Simulation summary

* PaOSBr [R3m, rhombohedral]: r2SCAN+rVV10 effective mass of electrons 8.40 m0
* KInSiSe2S [C2/m]: r2SCAN+rVV10 effective mass of electrons 1.10 m0
* Li2AgRhBr6 [R3, rhombohedral]: r2SCAN meta-GGA effective mass of electrons 1.60 m0
* ZnTeO4 [C2/c, monoclinic]: r2SCAN meta-GGA effective mass of electrons 0.36 m0
* SrZr(PO4)2 [P-1]: r2SCAN meta-GGA effective mass of electrons 7.10 m0
* BaIn2P2 [P2_1/c, monoclinic]: r2SCAN+rVV10 effective mass of electrons 0.53 m0
* BaBiO2I [Cmcm, orthorhombic]: r2SCAN meta-GGA effective mass of electrons 0.64 m0
* KIn2TaCl8 [P-1, triclinic]: r2SCAN+rVV10 effective mass of electrons 4.40 m0
* C10H4I2 [P2_1/c, monoclinic]: r2SCAN+rVV10 effective mass of electrons 2.30 m0
* Rb3YU2Te6 [C2/m, monoclinic]: r2SCAN+rVV10 effective mass of electrons 0.44 m0
* Ca3GaN3 [Cmce]: r2SCAN meta-GGA effective mass of electrons 1.10 m0
* lithium sodalite (Li4Al3Si3O12Cl): r2SCAN meta-GGA effective mass of electrons 0.51 m0